Computed values

[HISS] Ag1 Al1 Cu2 (100) in Pmmn, thickness t = 12.9 Å (remark: doubtful: it includes the strain energy of another functional's geometry): γ_surf = 1.26 J/m²